Simulation summary

According to BEEF-vdW on rev-vdW-DF2 geometries, an ordered monolayer of the carboxylic acid C7HF5O2 (R-COOH → RCOO* + H*, R = pentafluorophenyl, H* on a surface anion) on bare α-Al2O3(0001) (3.41 molecules per nm², 2 per cell) (remark: this kind of calculation missed its lab check; such changes were mostly too negative) has a ΔΦ (vacuum level shift, no band bending) of 0.16 eV.

At the PBEsol on r2SCAN geometries level, the recoil ejection of HfF5 from the surface of rearranged form of amorphous HfO2 with F, then modified (O replaced by 2 F: 5.0 per nm²) (outward-normal kick to the whole HfF5 group incl. shared ligands, 2 Hf-F and 4 F-Hf bonds to the surface, Hf 1.82 Å below the highest atom, 1.19 nm² cell, 0 K) (remark: not checked against measurements; a learned potential made the glass) shows an E_removal (neutral HfF5 to infinite separation, unrelaxed) of 13.46 eV.

At the CCSD(T)//ωB97X-D3(BJ) level, the gas-phase ion-pair formation e⁻ + SiF3(NHtBu) → SiF2(NHtBu)⁺ + F⁻ + e⁻ (remark: not checked against measurements) shows a minimum energy thermochemically required for the reaction at 0 K of 10.75 eV.

According to RPBE ΔSCF on r2SCAN+rVV10 geometries, an N atom (bonded to O and Co, and to 3 Mo of the surface) of intact adsorbed Co(CO)3(NO) on clean (110) surface of molybdenum (surface concentration Γ = 0.89 nm⁻²) (remark: its lab check passed, but had no case like this) has an E_B(N 1s) (E_F = 0, calibrated to one experimental line) of 398.97 eV.

According to PBEsol ΔSCF on HSE06 geometries, an O atom (bonded to 2 Si at 1.61 to 1.62 Å with an angle of 122°; 3.4 Å from the defect's centre; 1.7 Å into the amorphous SiO2 from the interface) at interstitial H (charge -1; 3.8 Å into the amorphous SiO2 from the interface) in a stack of amorphous Al2O3 on amorphous SiO2 (remark: atoms' shifts narrowly missed their lab check; one small model of the interface; atoms move off their sites; not converged with the cell's size) has an O 1s BE shift vs. the same atom without the defect of -0.62 eV and an O 1s chemical shift due to initial-state effects, relative to the same atom in the defect-free system of -0.61 eV.

According to HSE, a •N≡Ga3 dangling bond with an added F, near the interface of Si3N4 on polar-face GaN (1.0 Å deep in GaN, interface 2, N-face (000-1) GaN/Si3N4) (remark: one site in one model; the site was built around H, so may be tight; a lower structure may be missing; the passivant doesn't stay bonded at the defect; the defect moves or rebonds away from this site; its depth differs with its charge; not checked against measurements) has an energy gained by moving F from an interstitial site 4.9 Å into GaN to the bound site, E_F at the gap centre of GaN of 2.14 eV and a ΔE_b (positive if bound) with respect to F_i 4.9 Å deep in the GaN, E_F = E_CBM(GaN) of 1.87 eV.

At the ωB97X-D3(BJ) level, the gas-phase protolysis Pt(acac)2 + (CH3)2NNH2 → Pt(CH3N(CH3)NH)(acac) + Hacac (Hacac: acetylacetone (enol), acac: acetylacetonate) shows a S(TS) − S(separated reactants) at 298 K and 1 bar on the singlet spin surface of -175.1 J/(mol K) and a ZPE contribution to ΔH‡ relative to the separated reactants on the singlet surface of 0.3 kJ/mol.

At the TASK on r2SCAN+rVV10 geometries level, a shorted FeCAP made of (001)-oriented Pca21 HfO2 and Mo(110) electrodes (8 cation planes thick, bcc Mo strained to fit the film, abrupt single-domain model, polarization counted from cubic fluorite, with 1/2 O added for each outermost cation at its top interface, polarized away from the top interface) (remark: the same calculation in HSE06 missed its lab check) shows a Schottky barrier for electrons Φ_Bn (P away from the contact) of 2.24 eV, an electron Schottky barrier height with polarization pointing toward the interface of 2.88 eV, a hole Schottky barrier height with polarization pointing away from the interface of 3.62 eV and a φ_Bp at the interface where P points from the film into the electrode of 2.99 eV.

At the HSE level, Ag substituting for Ti (Ag_Ti) in rutile O2Ti (charge 0, spin 1/2, about D2h symmetry, nucleus: O with 2 Ti at 1.89 to 1.90 Å and 1 Ag at 2.09 Å, 2.09 Å from the atom with the most spin, mean of 2 alike) (remark: this charge is never the stable one) shows a p-orbital spin population in the atom's PAW sphere of 0.145 electrons.

At the HSE06 on r2SCAN geometries level, a Ga atom (bonded to 4 O; 3.83 Å from the defect) at an O vacancy with one H 2.2 Å away (charge -1; as H on metal; the missing O was bonded to 3 Ga; the metals nearest to the vacant site are Ga at 1.5 Å, Ga at 1.6 Å, Ga at 2.2 Å, In at 3.2 Å and Ga at 3.4 Å) in amorphous indium gallium oxide with an atomic In:Ga ratio of 1:5 (remark: such values missed their lab check; a learned potential made the glass; metals trap two of the electrons, and in HSE06 such forms are almost never as stable as charge +1) shows a ⁷¹Ga quadrupolar coupling constant C_Q of 19.2 MHz.

At the r2SCAN + a Boltzmann size-effect model level, alpha-BW (monocrystalline with (101) top facet, current flow along [010], zero surface specularity) (remark: not checked against measurements; its bulk resistivity comes from a calculation that missed its lab check) shows a thin-film resistivity at 295 K and 5 nm thickness of 24.3 μΩ cm, a thin-film resistivity at 295 K and 10 nm thickness of 18.8 μΩ cm and a thin-film resistivity at 295 K and 20 nm thickness of 15.8 μΩ cm.

According to PBEsol on rescaled r2SCAN geometries, Br trapped at a vacancy of Si in IrSi (space group Pnma) (Br next to 6 Ir and 4 Si, including the vacancy's formation, Br taken from HBr with release of H2, removed Si referred to the pure element) (remark: not checked against measurements) has an E_sol (no ZPE) of 4.43 eV and a dissolution energy with r2SCAN zero-point correction of 4.43 eV.

According to LDA, antipolar o-ZrO2 (Pbca) with 6.25% of cation sites occupied by Y and 3.12% by W (fully relaxed Zr29Y2WO64 supercell, one special quasi-random structure) (remark: not checked against measurements) has a pseudocubic short-axis length of 4.998 Å, an intermediate pseudocubic lattice parameter of 5.042 Å and a longest cell edge in the pseudocubic setting of 5.217 Å.

According to HSE06-D3(BJ)//r2SCAN+rVV10, the reaction Al(THF)2* + 3 F* → AlF3(THF)2(g) at the added Al atom (originally bonded to 5 F) on α-AlF3(01-12) with one added AlF3 unit (1.92 nm² cell) (remark: not checked against measurements; a state may be metastable) has a desorption energy of the etching product of 3.40 eV.

At the RPBE//rev-vdW-DF2 level, RuCl4* dissociation to RuCl3* + Cl* on CO/Ru(0001) with 7.9 CO species/nm² (lateral cell area: 1.02 nm²) (remark: the top lies below the separated reactants or products) shows a transition-state energy relative to the adsorbed reactant of -0.18 eV, an E_TS relative to the gas-phase reactant of -0.28 eV and a ΔΔE_TS (covered − clean, each vs. gas phase) of 3.34 eV.

At the HISS level, the F–H complex (F_O–H_i) in ordered Hf0.5Zr0.5O2 (space group Pc) (O position, neighbour shell 1 Hf + 2 Zr averaging 2.11 Å, spin moment 1 μB at q = +1, 0 μB at q = 0, metastable at q = +1) (remark: one charge is never the lowest (negative U); such barriers missed their lab check, and real ones can be far lower) shows a height of the crossing point above the initial-state minimum in the configuration coordinate diagram, electron capture at q = +1 of 0.63 eV and a Marcus-theory energy barrier to electron capture, initial charge +1 of 0.53 eV.

At the rev-vdW-DF2//r2SCAN+rVV10 level, the removal of one surface atom as AuF4(g) on Au(100) slab, initially bare, with F surface coverage of 17.8 atoms per square nanometre (A = 1.34 nm² per surface cell) (remark: not checked against measurements; a rebuilt layer, which a real surface needn't reach; an upper bound) shows a minimum removal energy over the sites sampled, any ligands coming from the surface of 1.65 eV.

At the r2SCAN+rVV10 on rescaled rev-vdW-DF2 geometries level, inward migration of nitrogen at the aluminum-terminated θ-CuAl2(001) surface (weakest-bound N_ads of 4 per cell (5.5 atoms nm⁻²), starting in the first 2.15 Å below the surface and ending 2.15–5 Å below it, both at minimum-energy sites, coadsorbates staying on the surface) (remark: not checked against measurements; a whole plane shifted sideways, so it may depend on the slab's size) shows an overall barrier height excluding zero-point energy of 0.96 eV.

According to transition-state theory with Eckart tunneling on ωB97M-V//ωB97X-D3(BJ), the gas-phase addition RuOF4 + HBr → Ru(OH)BrF4 (remark: not checked against measurements; spin-contaminated; part of the path wasn't followed, so the barrier may be higher; needs a change of spin, so may be far slower; another path, which needs no crossing of spins, may set the rate; a far lower saddle may exist; may be far slower at low pressure) has a log10 reaction probability per collision (100 °C, triplet channel, high-pressure limit) of -19.9, a log10 reaction probability per collision (200 °C, triplet channel, high-pressure limit) of -16.3, a log10 reaction probability per collision (300 °C, triplet channel, high-pressure limit) of -13.9 and a log10 reaction probability per collision (400 °C, triplet channel, high-pressure limit) of -12.2.

At the rev-vdW-DF2 level, the ferromagnetic Ni(100) surface with one top-plane Ni atom replaced by Ga shows a perpendicular height of gallium measured from the outermost atoms of the clean surface of 0.20 Å, an off-site displacement of Ga of 0.20 Å, a distance from the gallium atom to its nearest nickel neighbor of 2.48 Å, an AIM atomic charge q_Ga of 0.30 e, a change in the slab's magnetic moment of -1.9 μ_B and a max. host atom displacement of 0.01 Å.

At the rev-vdW-DF2 level, an ordered monolayer of the thiol C10H5F17S (R-SH → RS* + ½ H2, R = 1H,1H,2H,2H-perfluorodecyl) on adsorbate-free W2N(001) (tetragonal, β-Mo2N prototype) (remark: not checked against measurements; the uncoated surface has a lower, rebuilt form; a small difference, which magnifies errors) shows an energy change per molecule added on taking the packing density from 2.18 to 2.73 per nm² (negative if energy is released) of -3.0 eV and an energy change per molecule added on taking the packing density from 2.73 to 3.64 per nm² (negative if energy is released) of -2.7 eV.

At the DD-RSH-CAM level, a Ni interstitial defect (Ni_i) in bixbyite O3Y2 (remark: a lower state may be missing; the carriers may be the host's own; a charge may not be stable; a further charge may be stable; this method missed its lab check) shows a highest stable defect charge state of 4 e.

At the optB88-vdW on rev-vdW-DF2 geometries level, an ordered monolayer of the carboxylic acid C13H10O2 (R-COOH → RCOO* + ½ H2, R = biphenyl-4-yl) on (111) face of bare iridium (remark: this kind of calculation missed its lab check) shows a packing density with the lowest energy per molecule among 3.93, 4.49 and 5.24 of 4.49 molecules/nm².

According to r2SCAN+rVV10, the band of the antisymmetric B-H stretch of BH2 bonded to B and N (2 modes per cell) at the reacting site after the step N-H* + B2H6 → N-B2H5* + H2 on β-Si3N4(0001) with 6.0 NH2 and 6.0 NH per nm² (1.5 nm² cell) (remark: not checked against measurements; the product may have lower forms) has an infrared band strength per cell for out-of-plane polarisation of 1.9 km/mol.